Computed values

Task: estimate the LDA result for the (110) face of La$_{2}$NiGa$_{6}$ (space group Fm$\bar{3}$m) (9.4 Å film).
Answer: N(E) within ~0.2 eV of E$_{F}$ 0.457 states/eV per atom

Q: What does PBEsol give for ScTiIrNi (space group F$\bar{4}$3m) (remark: without LO-TO splitting)?
A: The maximum zone-center phonon frequency (no LO-TO splitting) is 283 1/cm.

Q: What does HSE06 give for the (100) face of In$_{2}$AlAsSb$_{2}$ (space group I$\bar{4}$m2) (6.6 Å film)?
A: The calculated band gap E$_{g}$ is 0.61 eV.

Q: What does r²SCAN+SOC give for the (11$\bar{2}$0) face of InAl$_{2}$PSb$_{2}$ (space group P3m1) (10.7 Å film) (remark: doubtful: it includes the strain energy of another functional's geometry)?
A: The surface formation energy is 0.45 J m⁻².

Task: estimate the HSE06 result for the (11$\bar{2}$0) face of Mg$_{4}$Pt$_{2}$GaGe (space group P$\bar{6}$m2) (6.5 Å film).
Answer: electron work function 4.12 eV

Q: What does r²SCAN give for triclinic GaSO₃H (space group P-1)?
A: The V/N is 13.2 Å^3/atom.

Q: What does HSE06 give for YZr3Al8 (space group P3m1)?
A: The N(E) within ~0.4 eV of E$_{F}$ is 0.314 states/eV per atom.

Q: What does BEEF-vdW give for neutral antisite W on the Nb sublattice (site 2 of 4) in Nb$_{4}$W$_{3}$ (space group P1) (35-atom cell, W-rich) (remark: doubtful: it includes the strain energy of another functional's geometry)?
A: The ΔE$_{f}$ is -0.18 eV.